DFT results

At the PET-OMat-S (machine-learned potential) level, the point defect V(P)^{×} (site 6 of 8) in ordered In0.375Al0.625P in R3m (48-atom supercell, referenced to the pure elements) shows a formation energy of 3.91 eV.